Simulation summary

Crystal, Space group, Functional, Result
TaS3, C2/m, r2SCAN+rVV10, magnetic moment 0.00 μB per atom
sigma-nickel pyrophosphate, -, r2SCAN+DMFT at 600 K, magnetic-ion contribution to the states at the poorer edge of the DMFT gap (0 if there is no gap or a wide band sets it) 56 %